DFT results

DFT-r2SCAN predicts that the 12 non-hydroxyl O atoms (those within 4 Å of the defect) at interstitial H (charge +1; as a hydroxyl; nearest metals Ga at 2.3 Å, Zn at 2.5 Å, Zn at 2.5 Å, In at 2.6 Å and Zn at 2.7 Å) in amorphous InGaZnO4 (remark: not checked against measurements; a learned potential made the glass; without the cell's charged background, about 0.2 eV higher per unit of positive charge) has an average initial-state O 1s BE shift vs. the same atoms in the defect-free cell of 0.14 eV. r²SCAN on r²SCAN+rVV10 geometries gives a surface O atom (bonded to Si, and to Si of the adsorbate; 0.1 Å above the adsorbate-free surface's top heavy atom) beside the adsorbed product of the step O-SiHCl2* + H2O → O-SiHCl(OH)* + HCl (earlier: SiHCl3 binds at O-H and loses Cl as HCl) on OH-terminated α-cristobalite SiO2(101) bearing 4.9 single Si–OH groups per square nanometer (0.61 nm⁻² coverage) (remark: the product may have lower forms) an O Bader charge (ground state) of -1.63 e and a q_Bader(O) with the core hole (hole charge included) of -0.91 e.